the reaction Ni(iPr-amd)2* → Ni(iPr-amd)* + iPr-amd* on Al/Ni-terminated NiAl(110) precovered with 3.0 C2H5 per nm² (1.64 nm² cell, iPr-amd: N,N'-diisopropylacetamidinate) was studied in r²SCAN+rVV10//rev-vdW-DF2 (remark: the same calculation in rev-vdW-DF2 missed its lab check on clean surfaces' barriers; the surface itself rearranges; the clean surface was searched harder than the layer; DFT didn't follow the whole path; it binds differently on the clean surface), where its energy of the transition state less that on the clean surface, both relative to the gas equals 1.54 eV.
H2O* → OH* + H* on Mo(321) precovered with 1.2 C6H6/nm² (in-plane cell area 1.67 nm²) was studied in optB88-vdW//rev-vdW-DF2 (remark: the same calculation in rev-vdW-DF2 missed its lab check on clean surfaces' barriers; any barrier to entering the layer is left out), where its energy of the transition state relative to the gas-phase reactant equals -0.43 eV.
Within HSE06-D3(BJ)//r²SCAN+rVV10, the etch step (*NH)(*O)SiF2 + HF(g) + H2O(g) → (*NH)SiF3 + *OH + H2O(g) (HF breaking the Si-O back bond, with H2O as the proton's relay; once the site has reacted with 1 HF) on amorphous Si2N2O surface bearing 1.7 NH2 groups, 3.4 OH groups and 3.4 NH groups per square nanometer (the Si atom with initial neighbours F 1.58 Å, F 1.60 Å, O 1.62 Å, N 1.68 Å, cleaving its 1.62 Å bond, 1.18 nm² slab cell) (remark: r2SCAN+rVV10 missed its lab check on barriers; a higher saddle may lie on the way; a lower path may exist; its edge-sharing tetrahedra may be unusually reactive; one patch of a glass that a learned potential made; one site of one small amorphous model; the saddle covers only a later part of the step; the saddle covers only part of the step; the surface is metastable, as it has a lower form) is found to have a reverse barrier (from the adsorbed products) of 2.26 eV.
perovskite BaZrO3 with 1 Ge for Zr in 8 formula units (stress-free, space group C2/m, pseudocubic axes a ≤ b ≤ c, single domain at 0 K and fixed strain) was studied in PBEsol (remark: the same calculation in r2SCAN+rVV10 missed its lab check; its symmetry isn't settled), where its lowest principal static permittivity equals 51.8, its middle principal static permittivity equals 53.7 and its highest principal static permittivity equals 58.1.
the gas-phase dissociation Zr(OMe)4(OMe2) → Zr(OMe)3(OMe2) + OCH3 was studied in r²SCAN-D4//ωB97X-D3(BJ) (remark: not checked against measurements), where its bond dissociation energy at 0 K equals 4.61 eV.
Within transition-state theory on r²SCAN+rVV10 with RPBE's prefactor, a single Bi adatom at a close-packed step of fcc Co(100) (remark: this method missed its lab check on barriers) is found to have a rate per path of hopping along the step's foot (25 °C) of 3.4e+08 s⁻¹, a rate per path of hopping along the step's foot (100 °C) of 1.8e+09 s⁻¹, a rate per path of hopping along the step's foot (250 °C) of 1.2e+10 s⁻¹ and a rate per path of hopping along the step's foot (400 °C) of 3.4e+10 s⁻¹.
Within PBEsol, randomly placed V atoms on Ir sites in Ir (Fm-3m) (12.0 per 100 lattice sites) is found to have a density of states at the Fermi level of 0.85 states/(eV atom).
A Cl atom (in Cl3Ti; bonded to Ti; Cl-Ti 2.17 Å) of the adsorbed product of the step TiCl4 → TiCl3* + Cl* on bare Ge(100), with buckled dimers (p(2×2)) (coverage 0.78 per nm²) was studied in r²SCAN on r²SCAN+rVV10 geometries (remark: the product may have lower forms), where its Bader charge of Cl (ground state) equals -0.50 e.
Si-site As at the symmetric tilt grain boundary with (114) boundary plane and [1-10] tilt axis in C11b MoSi2 (solute concentration at the boundary of 1 atom/0.81 nm²) was studied in RPBE (remark: not checked against measurements), where its segregation energy from a substitutional site in bulk MoSi2 (negative if bound) (most stable site) equals -0.47 eV.
Within ωB97M-V//ωB97X-D3(BJ), the gas-phase protolysis NiCp2 + HBr → NiCpBr + CpH (remark: this method missed its lab check on activation energies; part of the path wasn't followed, so the barrier may be higher) is found to have an activation enthalpy at 298 K (from separated reactants, triplet path) of 63.2 kJ/mol.
An added Ga atom in Ni2Si (Pnma) (having taken the site of one Si, which it pushed off) was studied in r²SCAN, where its Bader charge of Ga equals 0.45 e, its magnetic moment of Ga equals 0 μB, its relaxation volume equals 20.5 Å³, its shortest Ga-Ni distance equals 2.34 Å and its shortest Ga-Si distance equals 2.64 Å.
an O vacancy near the interface of amorphous Y2O3 on amorphous SiO2 (2.7 Å into the amorphous Y2O3 from interface 1, at a site bonded to 4 Y, Fermi level at the VBM of amorphous Y2O3, against O2 molecules) was studied in HSE06 (remark: one site in one model; the defect moves or rebonds away from this site; a lower structure may be missing; not checked against measurements), where its formation energy (charge +2) equals -1.66 eV.
Within r²SCAN+rVV10, the band of the Si-N stretch of NH2 bonded to Hf and Si (4 modes per cell) at the reacting site after the step N-H* + HfCl4 → N-HfCl3* + HCl on β-Si3N4(0001) with 6.0 NH2 and 6.0 NH per nm² (1.5 nm² cell) (remark: such values missed their lab check in r2SCAN+rVV10; the product may have lower forms) is found to have a harmonic wavenumber of the band's lowest mode of 770 cm-1, a harmonic wavenumber of the band's highest mode of 841 cm-1, a harmonic wavenumber (as seen by a field normal to the surface) of 829 cm-1 and a harmonic wavenumber (as seen by a field parallel to the surface) of 796 cm-1.
Within RPBE on rescaled r²SCAN geometries, the Cl–vacancy complex in cubic Nb (Im-3m) (remark: not checked against measurements) is found to have a log10 of the vacancies per host atom needed to trap half of the Cl (100 °C) of -37.1, a log10 of the vacancies per host atom needed to trap half of the Cl (400 °C) of -21.0 and a log10 of the vacancies per host atom needed to trap half of the Cl (800 °C) of -13.6.
a rearranged form of bare monoclinic ZrO2(001), after replacing 5.6 O per nm² by 2 Br each (1.07 nm² cell) was studied in r²SCAN+rVV10 (remark: a rebuilt layer, which a real surface needn't reach), where its mean Bader charge before the modification (surface Zr bonded to 2 Br of the added atoms) equals 2.61 e, its mean Bader charge after the modification (surface Zr bonded to 2 Br of the added atoms) equals 2.58 e, its mean length of the intact back bonds to O before the modification (surface Zr bonded to 2 Br of the added atoms) equals 2.154 Å and its mean length of the intact back bonds to O after the modification (surface Zr bonded to 2 Br of the added atoms) equals 2.121 Å.
The O atom (of those within 4 Å) whose 1s level changes most at an O vacancy (charge +2) in amorphous 2:1:1 indium-gallium-zinc oxide was studied in HSE06 ΔSCF on r²SCAN geometries (remark: not checked against measurements; a learned potential made the glass; without the cell's charged background, about 0.2 eV higher per unit of positive charge; some sites aren't minima in HSE06; some sites include a lasting rearrangement of the glass), where its core-level O 1s binding-energy shift (relative to its element's mean in the defect-free film, mean over the 3 sites where it's bonded to 3 In and 1 Ga) equals 0.48 eV and its core-level O 1s binding-energy shift (relative to its element's mean in the defect-free film, mean over the 6 sites where it's bonded to 1 In, 1 Ga and 1 Zn) equals 0.34 eV.
Within DD-r²SCAN, a calcium–boron defect pair (Ca_Ga–B_Ga) in GaN (net magnetization 2 μB (q = +1), 1 μB (q = 0)) (remark: the same atoms are lower as another defect; from an extrapolated curve; such values missed their lab check) is found to have a relaxation energy (charge +1, from the geometry of charge 0) of 0.52 eV and a Huang Rhys factor (charge +1, from the geometry of charge 0) of 13.
Within harmonic transition-state theory on optB88-vdW//rev-vdW-DF2, scission of surface-bound CHCHCCHCHCHCCO into surface-bound CHCHCCHCHCHC and CO on Rh(100) (remark: the same calculation in rev-vdW-DF2 missed its lab check on barriers) is found to have a log10 of the forward rate constant in s⁻¹ (200 °C) of 6.2, a log10 of the forward rate constant in s⁻¹ (300 °C) of 7.5, a log10 of the forward rate constant in s⁻¹ (400 °C) of 8.4 and a log10 of the backward rate constant in s⁻¹ (300 °C, per site at unit coverages) of 0.9.
the surface reaction MoCl4* + Si* → MoCl3* + SiCl* on the Si-terminated Mo5Si3(110) surface was studied in RPBE//rev-vdW-DF2 (remark: this method puts whole depositions too far uphill; a bond is so stretched that an adsorbate may be little more than its pieces), where its reaction energy (each species adsorbed separately) equals -1.35 eV.
The band of the bend of CH bonded to two C and Hf (mixed with the C-C stretch of CH bonded to two C and Hf; the 4th highest in wavenumber of 6 such; 2 modes per cell) at the reacting site before the step O-H* + (O)2Hf(C5H5)(NMe2)* → (O)3Hf(C5H5)* + HNMe2 (earlier: HfCp(NMe2)3 binds at O-H and loses NMe2 as HNMe2, then the grafted group loses NMe2 as HNMe2 to another O-H) on a-SiO2 surface at a coverage of 4.1 OH/nm² (in-plane cell area of 1.5 nm²) was studied in r²SCAN+rVV10 (remark: one small patch, and a learned potential made the glass), where its share of the named motion in the band equals 45 %.
Bi on Y's site in cubic Y2O3 (Ia-3) (on the Y site with 6 O neighbours at a mean 2.28 Å, net spin 1 μB at charge -1 and 0 μB at charge -2, in a metastable form at charge -1) was studied in DD-r²SCAN (remark: one charge is never the lowest (negative U); the host also self-traps holes; such values missed their lab check), where its vertical emission energy if radiative (hole capture at charge -2) equals 4.01 eV and its vertical photoionization energy (hole release from charge -1) equals 6.39 eV.
Within HSE06, S on C's site next to interstitial C in 4H-SiC (P63mc) (on the hexagonal site of C, net spin 0 μB at charge +2 and 1 μB at charge +1) (remark: it has rearranged away from the named sites; the pair isn't bound at some charges; such energies were too low in their lab check) is found to have a vertical emission energy if radiative (electron capture at charge +2) of 1.30 eV, a vertical photoionization energy (electron release from charge +1) of 2.84 eV, a vertical emission energy if radiative (hole capture at charge +1) of 0.30 eV and a vertical photoionization energy (hole release from charge +2) of 1.84 eV.
pristine rutile GeO2(110) after adsorption of 2.8 HBr/nm² (surface area of 1.07 nm² per cell) was studied in r²SCAN+rVV10 (remark: sensitive to the slab's thickness), where its mean Bader charge (added H bonded to 1 O) equals 0.62 e and its mean H-O bond length (added H bonded to 1 O) equals 0.987 Å.
Hf0.5Zr0.5O2:Gd (Pca2₁, 6.25% cation-site substitution, 1.56% of O sites vacant for charge balance) (epitaxially strained to the (001) plane of the polar phase at +2% biaxial strain, in its own lowest-energy orientation, single Hf15Zr15Gd2O63 SQS) was studied in HSE06 on r²SCAN+rVV10 geometries (remark: not checked against measurements), where its energy relative to the polar Pca21 film equals -13.2 meV per formula unit.